First-principles data

Crystal	Symmetry	Method	Lowest optical phonon frequency at Γ (imaginary shown as negative) [cm-1]	ab-plane electron-phonon resistivity at 300 K [micro-ohm cm]	Phonon-limited electrical resistivity ρ_c at 300 K [micro-ohm cm]	λ_ep	Electronic mean free path ℓ at 300 K [nm]
TiWPt6	P-6m2	PBEsol	75.51	36.94	42.37	0.294	6.208